Simulation summary

monoclinic Ta2V2C3 (C2/m, #12), (001) facet, 10.0 Å thick film; r²SCAN; density of states within about 0.2 eV of the Fermi level: 0.490 states/eV per atom
MoCoGe, thin film exposing the (001) face, with a thickness of about 14 Å, orientation given in the ordered crystal's own axes; GGA-PBEsol; density of states within about 0.2 eV of the Fermi level: 0.924 states/eV per atom
NbAuAl (P63/mmc); GGA-PBEsol; density of states within about 0.2 eV of the Fermi level: 0.678 states/eV per atom; shear modulus (Hill average): 78.12 GPa; Young's modulus (Hill average): 203.7 GPa; elastic constant C11: 293.5 GPa; elastic constant C12: 143.7 GPa; elastic constant C13: 114.0 GPa
CuPtSb (F-43m); BLYP; density of states within about 0.2 eV of the Fermi level: 0.468 states/eV per atom; mean Fermi velocity: 8.595 10⁵ m/s
cubic CaYPt2 (Fm-3m, #225), (110) facet, 7.3 Å thick film; r²SCAN+SOC; density of states within about 0.2 eV of the Fermi level: 0.499 states/eV per atom
monoclinic MnAu2Ag6 (C2/m, #12), (001) facet, 12.1 Å thick film; HSE; density of states within about 0.2 eV of the Fermi level: 0.238 states/eV per atom; spin polarisation near the Fermi level: -4.64 %; largest spin moment on one atom: 4.588 μB
monoclinic Fe6PtNi2 (C2/m, #12); HSE; density of states within about 0.2 eV of the Fermi level: 0.301 states/eV per atom; spin polarisation near the Fermi level: -37.82 %; largest spin moment on one atom: 3.219 μB
rhombohedral MnCo3 (R-3m, #166), (0001) facet, 15.8 Å thick film; r²SCAN; density of states within about 0.2 eV of the Fermi level: 1.019 states/eV per atom; spin polarisation near the Fermi level: -55.54 %
hexagonal Hf2GeN (P63/mmc, #194), (11-20) facet, 6.4 Å thick film; r²SCAN (remark: doubtful); density of states within about 0.2 eV of the Fermi level: 0.557 states/eV per atom
tetragonal CuSn4 (P4/nbm, #125), (101) facet, 4.3 Å thick film; N12; density of states within about 0.2 eV of the Fermi level: 0.453 states/eV per atom
hexagonal YAu2In (P63/mmc, #194), (10-10) facet, 12.2 Å thick film; HSE (remark: doubtful); density of states within about 0.2 eV of the Fermi level: 0.423 states/eV per atom
tetragonal Pd5Ni2 (I4/mmm, #139), (100) facet, 5.4 Å thick film; GGA-PBEsol; density of states within about 0.2 eV of the Fermi level: 1.855 states/eV per atom; spin polarisation near the Fermi level: -38.91 %; largest spin moment on one atom: 0.911 μB
L12 Ni3Ge, (111) facet, 10.2 Å thick film; r²SCAN; density of states within about 0.2 eV of the Fermi level: 1.061 states/eV per atom
Pt3Pd2, thin film exposing the (110) face, around 8 Å thick, {100} surface in the parent cubic setting, substitutional Ni on the outermost Pd sites; r²SCAN; density of states within about 0.2 eV of the Fermi level: 1.117 states/eV per atom; spin polarisation near the Fermi level: -30.26 %; largest spin moment on one atom: 1.244 μB
cubic Te (Pm-3m, #221), (001) facet, 6.5 Å thick film; GGA-PBEsol (remark: doubtful); density of states within about 0.2 eV of the Fermi level: 0.717 states/eV per atom
orthorhombic Zr3NbN3 (Cmcm, #63), (001) facet, 9.2 Å thick film; GGA-PBEsol; density of states within about 0.2 eV of the Fermi level: 0.539 states/eV per atom
Sc2GaSn3, thin film exposing the (001) face, ca. 8 Å thick, in the ordered crystal's own setting, outermost Sn sites occupied by Zn; DFT-LDA (remark: doubtful); density of states within about 0.2 eV of the Fermi level: 0.944 states/eV per atom
Nb8Ni (I4/mmm), (100) surface, 19.1 Å film; HSE; density of states within about 0.2 eV of the Fermi level: 0.766 states/eV per atom
orthorhombic HfMoGe (Pnma, #62), (001) facet, 4.1 Å thick film; BEEF-vdW; density of states within about 0.2 eV of the Fermi level: 0.938 states/eV per atom
orthorhombic NbW4Mo2 (Fmm2, #42), (010) facet, 8.9 Å thick film; GGA-PBEsol; density of states within about 0.2 eV of the Fermi level: 0.769 states/eV per atom
Mg2AuAg, thin film exposing the (110) face, thickness ~9 Å, Cd replacing the outermost Ag atoms; HSEsol (remark: doubtful); density of states within about 0.2 eV of the Fermi level: 0.274 states/eV per atom
monoclinic Ca2Cu2Sn (C2/c, #15), (010) facet, 11.2 Å thick film; GGA-PBEsol; density of states within about 0.2 eV of the Fermi level: 0.404 states/eV per atom
LaRu2SiAs (I4mm), (100) surface, 12.6 Å film; HSE; density of states within about 0.2 eV of the Fermi level: 0.292 states/eV per atom
Mg5In (Amm2), (100) surface, 9.7 Å film; r²SCAN (remark: doubtful); density of states within about 0.2 eV of the Fermi level: 0.411 states/eV per atom